Simulation summary

| Compound | Case | Theory | Remark | Result |
|---|---|---|---|---|
| Ar + Br system (two neutral atoms in free space) | zero of energy at infinitely separated atoms, lowest electronic state obtained | scalar-relativistic r2SCAN | not checked against measurements | interaction energy at a separation of 1.1 Å 82.92 eV; interaction energy at a separation of 1.2 Å 55.34 eV; interaction energy at a separation of 1.3 Å 37.51 eV; interaction energy at a separation of 1.4 Å 26.10 eV; interaction energy at a separation of 1.5 Å 18.69 eV; interaction energy at a separation of 1.6 Å 13.30 eV |
| Mn + Ir system (two neutral atoms in free space) | zero of energy at infinitely separated atoms, lowest electronic state obtained | scalar-relativistic LDA | not checked against measurements | interaction energy at a separation of 0.3 Å 10545.6 eV; interaction energy at a separation of 0.35 Å 6994.4 eV; interaction energy at a separation of 0.4 Å 4738.5 eV; interaction energy at a separation of 0.45 Å 3309.3 eV; interaction energy at a separation of 0.5 Å 2376.8 eV; interaction energy at a separation of 0.6 Å 1287.2 eV |
| P + Au system (two neutral atoms in free space) | zero of energy at infinitely separated atoms, lowest electronic state obtained | scalar-relativistic r2SCAN | not checked against measurements | interaction energy at a separation of 1.2 Å 49.42 eV; interaction energy at a separation of 1.3 Å 30.17 eV; interaction energy at a separation of 1.4 Å 17.84 eV; interaction energy at a separation of 1.5 Å 9.850 eV; interaction energy at a separation of 1.6 Å 4.683 eV; interaction energy at a separation of 1.8 Å -0.658 eV |
| Xe + Hf system (two neutral atoms in free space) | zero of energy at infinitely separated atoms, lowest electronic state obtained | scalar-relativistic r2SCAN | not checked against measurements; lacks spin-orbit coupling, which matters here | interaction energy at a separation of 3.25 Å 0.116 eV; interaction energy at a separation of 3.5 Å 0.061 eV |
| an isolated pair of neutral Fe and Xe atoms | lowest electronic state found, relative to the separate atoms | scalar-relativistic LDA | not checked against measurements | interaction energy at a separation of 2.2 Å 0.714 eV; interaction energy at a separation of 2.4 Å 0.128 eV; interaction energy at a separation of 2.6 Å -0.082 eV; interaction energy at a separation of 2.8 Å -0.149 eV; interaction energy at a separation of 3 Å -0.159 eV; interaction energy at a separation of 3.25 Å -0.146 eV |
| an isolated pair of neutral Rh and Ag atoms | lowest electronic state found, relative to the separate atoms | scalar-relativistic r2SCAN | not checked against measurements | interaction energy at a separation of 2.4 Å -1.712 eV |
| an isolated pair of neutral Y and Lu atoms | lowest electronic state found, relative to the separate atoms | scalar-relativistic CCSD(T) | not checked against measurements | interaction energy at a separation of 1.6 Å 17.91 eV; interaction energy at a separation of 1.8 Å 7.816 eV; interaction energy at a separation of 2 Å 3.020 eV; interaction energy at a separation of 2.2 Å 0.993 eV; interaction energy at a separation of 2.4 Å 0.036 eV |
| Na + Re system (two neutral atoms in free space) | zero of energy at infinitely separated atoms, lowest electronic state obtained | scalar-relativistic LDA | not checked against measurements | interaction energy at a separation of 0.6 Å 650.3 eV; interaction energy at a separation of 0.7 Å 372.9 eV; interaction energy at a separation of 0.8 Å 227.8 eV |
| Mn + Y system (two neutral atoms in free space) | zero of energy at infinitely separated atoms, lowest electronic state obtained | scalar-relativistic PBE0 | not checked against measurements | interaction energy at a separation of 1.2 Å 37.85 eV; interaction energy at a separation of 1.3 Å 22.87 eV; interaction energy at a separation of 1.4 Å 13.77 eV; interaction energy at a separation of 1.5 Å 8.033 eV; interaction energy at a separation of 1.6 Å 4.695 eV; interaction energy at a separation of 1.8 Å 1.606 eV |
| N + S system (two neutral atoms in free space) | zero of energy at infinitely separated atoms, lowest electronic state obtained | scalar-relativistic CCSD(T) | not checked against measurements | interaction energy at a separation of 0.8 Å 67.33 eV; interaction energy at a separation of 0.9 Å 35.20 eV; interaction energy at a separation of 1 Å 16.32 eV; interaction energy at a separation of 1.1 Å 5.613 eV; interaction energy at a separation of 1.2 Å -0.215 eV; interaction energy at a separation of 1.3 Å -3.157 eV |
| an isolated pair of neutral C and Cd atoms | lowest electronic state found, relative to the separate atoms | scalar-relativistic PBE0 | not checked against measurements | interaction energy at a separation of 0.15 Å 9485.6 eV; interaction energy at a separation of 0.2 Å 5574.7 eV; interaction energy at a separation of 0.25 Å 3497.1 eV; interaction energy at a separation of 0.3 Å 2289.9 eV; interaction energy at a separation of 0.35 Å 1565.6 eV; interaction energy at a separation of 0.4 Å 1115.3 eV |
| H + C system (two neutral atoms in free space) | zero of energy at infinitely separated atoms, lowest electronic state obtained | scalar-relativistic MP2 | not checked against measurements | interaction energy at a separation of 0.05 Å 1333.6 eV; interaction energy at a separation of 0.07 Å 867.3 eV; interaction energy at a separation of 0.1 Å 535.4 eV; interaction energy at a separation of 0.125 Å 390.2 eV; interaction energy at a separation of 0.15 Å 298.4 eV; interaction energy at a separation of 0.2 Å 190.3 eV |
| Na + Ge system (two neutral atoms in free space) | zero of energy at infinitely separated atoms, lowest electronic state obtained | scalar-relativistic ωB97M-V | not checked against measurements | interaction energy at a separation of 0.15 Å 11673.5 eV; interaction energy at a separation of 0.2 Å 6740.3 eV; interaction energy at a separation of 0.25 Å 4296.6 eV; interaction energy at a separation of 0.3 Å 2815.8 eV; interaction energy at a separation of 0.35 Å 1908.5 eV; interaction energy at a separation of 0.4 Å 1334.6 eV |
| Cr + Nb system (two neutral atoms in free space) | zero of energy at infinitely separated atoms, lowest electronic state obtained | scalar-relativistic ωB97M-V | not checked against measurements | interaction energy at a separation of 0.6 Å 920.0 eV; interaction energy at a separation of 0.7 Å 525.6 eV; interaction energy at a separation of 0.8 Å 292.8 eV; interaction energy at a separation of 0.9 Å 166.0 eV; interaction energy at a separation of 1 Å 95.57 eV; interaction energy at a separation of 1.1 Å 54.95 eV |
| an isolated pair of neutral N and Hg atoms | lowest electronic state found, relative to the separate atoms | scalar-relativistic CCSD(T) | not checked against measurements | interaction energy at a separation of 0.5 Å 884.7 eV; interaction energy at a separation of 0.6 Å 490.9 eV; interaction energy at a separation of 0.7 Å 280.4 eV; interaction energy at a separation of 0.8 Å 165.9 eV; interaction energy at a separation of 0.9 Å 101.2 eV; interaction energy at a separation of 1 Å 62.85 eV |
| Rh + Bi system (two neutral atoms in free space) | zero of energy at infinitely separated atoms, lowest electronic state obtained | scalar-relativistic PBE0 | not checked against measurements; lacks spin-orbit coupling, which matters here | interaction energy at a separation of 1.2 Å 134.6 eV; interaction energy at a separation of 1.3 Å 87.37 eV; interaction energy at a separation of 1.4 Å 56.39 eV; interaction energy at a separation of 1.5 Å 35.77 eV; interaction energy at a separation of 1.6 Å 21.98 eV; interaction energy at a separation of 1.8 Å 7.013 eV |